Calculated properties

ScCu6Si2 (P4/mmm) was studied in DFT (r2SCAN), where its enthalpy of formation equals -0.26 eV per atom.
Na₂Mn₂Cl₃F₃ (#155) was studied in r²SCAN+U, where its enthalpy of formation equals -2.37 eV per atom.
Within DFT (r2SCAN), RhAuZn₂ (#139) is found to have an enthalpy of formation of -0.37 eV per atom.
LiYPt₂Ga₂ (#164) was studied in DFT (r2SCAN), where its enthalpy of formation equals -0.99 eV per atom.
Ag₆Ga₃Al₂ (#166) was studied in DFT (r2SCAN), where its enthalpy of formation equals 0.02 eV per atom.
La5Ir3Ga2 (I213) was studied in DFT (r2SCAN), where its enthalpy of formation equals -0.80 eV per atom.
Mg3Rh3CuGa2 (P-62m) was studied in DFT (r2SCAN), where its enthalpy of formation equals -0.46 eV per atom.
Within r²SCAN+rVV10, Cs₃HgBr₅ (#62) is found to have an enthalpy of formation of -1.58 eV per atom.
SrNb₄O₆ (#123) was studied in DFT (r2SCAN), where its enthalpy of formation equals -2.64 eV per atom.
Within r²SCAN+rVV10, C₃H₉ClN₂O₂ (#4) is found to have an enthalpy of formation of -0.55 eV per atom.
Ag₃TiTe₄ (#215) was studied in r²SCAN+rVV10, where its enthalpy of formation equals -0.28 eV per atom.
β-potassium tetrafluoroargentate(II) was studied in DFT (r2SCAN), where its enthalpy of formation equals -2.31 eV per atom.
Zr₃Tc₂Cu (#123) was studied in DFT (r2SCAN), where its enthalpy of formation equals -0.36 eV per atom.
Within DFT (r2SCAN), Hf₄CuIn (#123) is found to have an enthalpy of formation of -0.19 eV per atom.
Within r²SCAN+U+rVV10, Cs2CuZnCl6 (I4/mmm) is found to have an enthalpy of formation of -1.58 eV per atom.
Within DFT (r2SCAN), MnNiPtAl (#119) is found to have an enthalpy of formation of -0.71 eV per atom.
Within DFT (r2SCAN), Zr₃Ni₂Si₃ (#63) is found to have an enthalpy of formation of -0.95 eV per atom.
Ni₄PtCu (#65) was studied in DFT (r2SCAN), where its enthalpy of formation equals -0.03 eV per atom.
mullite-type Bi₂Ga₂Al₂O₉ was studied in DFT (r2SCAN), where its enthalpy of formation equals -2.24 eV per atom.
Ba2PrWO6 (C2/m) was studied in r²SCAN+U, where its enthalpy of formation equals -3.03 eV per atom.
Within r²SCAN+rVV10, ordered SnTa₀.₅Nb₀.₅Te₂ (#187) is found to have an enthalpy of formation of -0.28 eV per atom.
CsCe₂CuSeS₃ (#63) was studied in r²SCAN+rVV10, where its enthalpy of formation equals -1.88 eV per atom.
C13H15ClO7 (P1) was studied in r²SCAN+rVV10, where its enthalpy of formation equals -0.46 eV per atom.
Within DFT (r2SCAN), KNaRuF₆ (#163) is found to have an enthalpy of formation of -2.54 eV per atom.